Compound  Space group  System  Functional  Remark  Substitution energy [eV]
Mg2Rh  P-62m  Ag_{Mg} (12-fold site), 1 in 18  r2SCAN  -  0.70
MgSeO4  I-4  Nb substituting for Se, 1 in 8  r2SCAN+rVV10  doubtful: it includes the strain energy of another functional's geometry  -4.12
C6Cd2N6Ru  P-31m  Se_{N}, 1 in 18  r2SCAN  -  3.33
In4SSe2Te3  Cm  Br_{Te} (site 1 of 3), 1 in 9  LDA  doubtful: it includes the strain energy of another functional's geometry  -1.60
HfIr2Zn  Fm-3m  Al substituting for Zn, 1 in 8  r2SCAN  doubtful  -0.96
MoS3SeV  P1  Sb_{Mo} (next to 4 S and 2 Se), 1 in 4  SevenNet-l3i5 (machine-learned potential)  doubtful: it includes the strain energy of another functional's geometry  3.91
Co2HfSi2  I4/mmm  Cu_{Si}, 1 in 10  r2SCAN  -  2.18
CaYO2Cl  C2/m  Br substituting for Cl, 1 in 6  HSE06  -  0.40
1T-S2Ta  P-3m1  Cu_{Ta}, 1 in 9  HSE06  doubtful: it includes the strain energy of another functional's geometry  2.81
VPt3  Pm-3m  Rh substituting for Pt, 1 in 24  r2SCAN  doubtful  0.11
AgAlSe4Sn  Imma  Hg_{Al}, 1 in 4  r2SCAN  -  2.72
monoclinic WO3  P21/c  Ni substituting for W (site 2 of 2), 1 in 8  HSE06  doubtful: the cell isn't fully relaxed  10.70
MgCd7S8  P3m1  Ag substituting for Cd (site 2 of 3), 1 in 14  MACE-MPA-0 (machine-learned potential)  -  1.43
NiWO4  P2/c  Y substituting for W, 1 in 4  r2SCAN+rVV10  not the ground state  1.17
Gd2O7Ti2  Fd-3m  Hf_{Gd}, 1 in 8  r2SCAN  -  1.23
CdHgMg2Te4  I-4  P_{Te}, 1 in 16  WC  doubtful: it includes the strain energy of another functional's geometry  1.41
HfV8Mo3  P3m1  Mn substituting for V (site 4 of 4), 1 in 24  PBEsol  -  -0.40
Ag3Al4Sr2Zn  C222  Li_{Ag} (4-fold site), 1 in 9  LDA  doubtful: it includes the strain energy of another functional's geometry  0.46
Co4Si5  P21/m  Au_{Co} (site 1 of 4), 1 in 16  r2SCAN+rVV10  -  1.47
1T-PtSe2  P-3m1  Ru substituting for Pt, 1 in 9  rVV10  -  0.51
MgO8Sn7  I4mm  Bi_{Sn} (site 4 of 7), 1 in 14  r2SCAN+D3(BJ)+SOC  doubtful  1.54
InMnScSe3  Cmcm  Tl_{In}, 1 in 6  PBEsol  not the ground state  -0.22
ScTlTe2  R-3m  As substituting for Te, 1 in 14  PET-MAD-S 1.6 (machine-learned potential)  -  1.15
Y2Cu4GaAl3  C222  Si substituting for Al (4-fold site), 1 in 9  MACE-MPA-0 (machine-learned potential)  -  -0.03
tetragonal C2Y  -  W_{Y}, 1 in 16  r2SCAN  -  4.87
Sb2Se2Te  R-3m  I_{Te}, 1 in 7  r2SCAN+D4  -  0.02
LiNbO3-type O3TiZn  R3c  Ta_{Ti}, 1 in 14  PBEsol  -  1.37
LuPdSn  P31m  Y_{Lu}, 1 in 9  r2SCAN+D3(BJ)+SOC  doubtful: it includes the strain energy of another functional's geometry  -0.19
Cu2HgSnTe4  I-42m  I substituting for Te, 1 in 16  r2SCAN+D3(BJ)  -  0.18
Fe6Co3Pt4Ni3  Cmmm  Ir substituting for Co (next to 8 Fe and 4 Pt), 1 in 6  r2SCAN+rVV10  doubtful: it includes the strain energy of another functional's geometry  0.05
Sr2MgZn  R3m  Sn substituting for Mg, 1 in 7  PBEsol  -  -1.40
Ga2S2Te  I41md  Co_{Ga}, 1 in 16  r2SCAN  -  1.86